crystal; theory; remark; result
gallium ad-atom on a single freestanding sheet of 2H-phase MoS2; HSE06; "depends on the cell's size; not checked against measurements"; ΔEf (q = 0, solid Ga reference) 1.50 eV
Cl on S's site beside Cl on S's site across the layer in free-standing monolayer 2H-WS2; rev-vdW-DF2; "a lower bound, as the guest's own compounds aren't counted; not checked against measurements"; "E_form of the neutral defect, W-rich, Cl reference: Cl2 gas 0.08 eV; E_form of the neutral defect, S-rich, Cl reference: Cl2 gas 2.57 eV"
out-of-plane pair of neighboring Cl_Se substitutions in unsupported monolayer 2H-WSe2; HSE06; not checked against measurements; uncharged-defect formation energy (μ from Cl2 gas and solid Se) 2.50 eV
neighbouring pair of N_Te substitutions in the same Te sublayer of a free-standing 2H-MoTe2 monolayer; r²SCAN+rVV10; not checked against measurements; uncharged-defect formation energy (μ from N2 gas and solid Te) 1.44 eV